Computed values

monoclinic ZrO2 (P21/c), Cl on O's site next to a vacancy of O, charge +2, spin 1/2, on the O site with 3 Zr at a mean 2.09 Å and the O site with 3 Zr at a mean 2.09 Å, about C1 symmetry, nucleus: Zr with 5 O at 2.02 to 2.14 Å and 1 Cl at 2.43 Å, 3.61 Å from the atom with the most spin by r2SCAN on HSE06 geometries (remark: hardly checked against measurements for such a metal; the orbital term is left out, and may be large; the isotropic part lacks core polarization; in a test radical the isotropic part was over 25% off the all-electron value) -> axial ⁹¹Zr hyperfine coupling b (A∥ = a + 2b) -6.40 MHz